Simulation summary

OH-terminated amorphous SiO2 (4.1 OH nm⁻²), methoxo(methyl)bis(methylcyclopentadienyl)hafnium adsorbed on a full inhibitor layer of acetic acid (bound by AcOH + OH* → C2H3O2* + H2O; 3.4 per nm²), less one molecule per cell,, 1.45 nm² cell by transition-state theory on ωB97M-V//r2SCAN+rVV10 (remark: not checked against measurements; one patch of a glass that a learned potential made; the slab has a lower form; with estimated vibrations) → Arrhenius Ea for molecular desorption at 250 °C 1.04 eV, log10[k_des,mol (s⁻¹)] at 150 °C 6.4, log10[k_des,mol (s⁻¹)] at 250 °C 8.8, log10[k_des,mol (s⁻¹)] at 350 °C 10.3